Calculated properties

Formula & System & Functional & Remark & Result \\
\hline
H-ended Si(111), one H bonded to each top-layer Si atom & reaction Si-H* + HfCl4 → Si-HfCl3* + HCl (ligand exchange on a hydrogen-ended surface), surface supercell of 1.15 nm² & rev-vdW-DF2//r2SCAN+rVV10 & not checked against measurements & ΔE‡ (from the adsorbed state) 2.00 eV; energy of the transition state above the separated reactants 1.65 eV; activation energy of the reverse reaction starting from the adsorbed products 0.34 eV; energetic span of the reaction path, desorption included (largest rise from any state to a later one) 2.00 eV \\
SiO$_{2}$ (amorphous, F coverage 4.1 nm⁻²) & etch step (*O)2SiF2 + HCl(g) → (*O)SiClF2 + *OH (HCl breaking the Si-O back bond), Si center, neighbors before reaction F (1.56 Å), F (1.58 Å), O (1.60 Å) and O (1.61 Å), scission of the 1.61 Å bond, 1.45 nm² cell & r2SCAN+rVV10 & this method missed its lab check on barriers; one patch of a glass that a learned potential made; one site of one small amorphous model; the surface is metastable, as it has a lower form & barrier height ΔE‡ above the adsorbed pre-reaction complex 1.44 eV; ΔE$_{TS}$ vs. isolated reactants 1.16 eV; ΔE‡_rev 0.93 eV; effective activation energy E$_{a}$,eff (greatest rise from any state to any later state) 1.44 eV \\